* (010)-oriented AgGeSiP3 surface [Cm], 5.6 Å film: HSE06 density of states within about 0.2 eV of the Fermi level 0.250 states/eV per atom
* (100)-oriented Rb2RuCl4Br2 surface [I4/mmm], 3.6 Å film: PBEsol surface energy 0.13 J/m2
* InGa2Al2P5 [Cm], neutral P-site vacancy (next to 1 Al, 2 Ga and 1 In), 30-atom cell: PBEsol (remark: doubtful) net spin moment of the cell 0.327 μB, largest spin moment on one atom 0.031 μB
* Ir2NiO6 [P42/mnm], (001) surface, 18.5 Å film: HSE06 (remark: doubtful: it includes the strain energy of another functional's geometry) surface energy 1.77 J/m2
* Mg2ScCu9 [C2/m]: HSE06 density of states within about 0.4 eV of the Fermi level 0.372 states/eV per atom
* VSiTe [P4/nmm], I substitutional on Te, 1 in 8: r2SCAN+D3(BJ) density of states within about 0.4 eV of the Fermi level 0.571 states/eV per atom
* SbTeSe [C2/m], (100) surface, 12.5 Å film: HSE12s (remark: doubtful: it includes the strain energy of another functional's geometry) surface energy 0.29 J/m2
* Nb4CoPtAl6 [P-3m1]: r2SCAN energy of formation -0.63 eV/atom